Simulation summary

Y-Cu-Al compound Y₁₂Cu₅Al (Immm, No. 71)
functional: r²SCAN
permittivity at 633 nm (ε1): -6.7
permittivity at 633 nm (ε2): 16

rubidium beryllium titanium telluride RbBeTiTe₃ (P2₁/m, No. 11)
functional: r2SCAN+rVV10
nearest neighbours (Be–Te): 2.43 Å
nearest neighbours (Ti–Te): 2.74 Å
nearest neighbours (Rb–Te): 3.62 Å

CsRb₂Sb₂Cl₉ (P3̄m1, No. 164)
functional: r2SCAN+rVV10
energy above hull: 7 meV/atom
cohesive energy: 3.09 eV/atom
density: 3.30 g/cm³
formation energy with spin-orbit coupling: -1.666 eV/atom

LaGd₂Mg₃Ir₂Pt (Amm2, No. 38)
functional: r²SCAN
nearest neighbours (Mg–Pt): 2.67 Å
nearest neighbours (Mg–Ir): 2.80 Å
nearest neighbours (Gd–Ir): 2.99 Å
nearest neighbours (La–Ir): 3.02 Å

MgZrCoPt (F-43m)
functional: r²SCAN
absorption of a small sphere in water (400 to 700 nm): 13 μm²/μm³
absorption of a small sphere in water (700 to 1350 nm): 6.4 μm²/μm³

Zr2TiPd4P4 (Pm)
functional: r²SCAN
electrons per atom (filled shells, Zr 4d): 3.1
band centre from the Fermi level (filled shells, Zr 4d): -3.16 eV
electrons per atom (filled shells, Ti 3d): 2.9
band centre from the Fermi level (filled shells, Ti 3d): -2.35 eV
electrons per atom (filled shells, Pd 4d): 9.2
band centre from the Fermi level (filled shells, Pd 4d): -4.00 eV

Mn4FeAl5 (P4/mmm)
functional: r²SCAN
shear modulus: 73.3 GPa
Young's modulus: 178 GPa
Poisson ratio: 0.22
density: 4.99 g/cm³
hydrostatic bulk modulus: 102 GPa
universal anisotropy index: 1.7

barium chromium americium oxide Ba₂CrAmO₆ (Fm3̄m, No. 225)
functional: r2SCAN+U shifted to the HSE06 gap
refractive index at long wavelengths: 2.27
electronic permittivity: 5.14
refractive index at 589 nm: 2.40
onset of direct absorption at 1 per μm: 2.56 eV
computed onset above band gap: 0.57 eV
onset of direct absorption at 10 per μm: 2.97 eV

CaTi2Pt2 (I4/mmm)
functional: r²SCAN
bulk modulus: 123 GPa

Fe-Cu-Al compound FeCu₃Al₄ (P4/mmm, No. 123)
functional: r²SCAN
shear modulus: 72.9 GPa
Young's modulus: 185 GPa
Poisson ratio: 0.27
density: 5.84 g/cm³
hydrostatic bulk modulus: 136 GPa
universal anisotropy index: 2.1

Fe-Mn-Sn compound Fe₂MnSn (I4mm, No. 107)
functional: r²SCAN
field gradient Vzz (Fe): -3.02 ×10²¹ V/m²
field gradient's asymmetry (Fe): 0.42
field gradient Vzz (Mn): -1.62 ×10²¹ V/m²
field gradient's asymmetry (Mn): 0.00
quadrupole coupling size (Mn): 13.0 MHz
highest NQR line (Mn): 3.89 MHz

C₁₀H₈CdClN₃O₂ (P1̄, No. 2)
functional: r2SCAN+rVV10
electrons per atom (filled shells, N 2p): 3.3
band centre from the valence band top (filled shells, N 2p): -4.72 eV
electrons per atom (filled shells, H 1s): 0.7
band centre from the valence band top (filled shells, H 1s): -5.99 eV
electrons per atom (filled shells, Cl 3p): 5.7
band centre from the valence band top (filled shells, Cl 3p): -1.81 eV